| formula | system | functional | remark | EB(Ga 2p3/2) − EB(substrate Ga 2p3/2) [eV] |
|---|---|---|---|---|
| pristine GaN (10-10) facet | surface Ga atom (bonded to 3 N, and to O of the adsorbate; level with the adsorbate-free surface's top heavy atom; one of 2 alike) beside reacted HCOOH (split into CHO2 (on Ga) and H (on N)), coverage 1.01 × 10¹⁴ cm⁻² | PBEsol ΔSCF on r²SCAN+rVV10 geometries | its lab check passed, but had no case like this; other products may be lower | 0.24 |
| bare In0.5Ga0.5As(110) | surface Ga atom (bonded to 3 As, and to O of the adsorbate; 0.6 Å below the adsorbate-free surface's top heavy atom) beside intact adsorbed H2O, coverage 0.69 per nm² | PBEsol ΔSCF on r²SCAN+rVV10 geometries | its lab check passed, but had no case like this; the alloy is an ordered stand-in | 0.16 |